First-principles data

| crystal | space group | theory | bulk modulus K [GPa] |
|---|---|---|---|
| Ba2 I1 In1 O3 | P4/nmm, #129 | DFT (r2SCAN) | 32 |
| Rb12O5F2 | C2/m | DFT (r2SCAN) | 21 |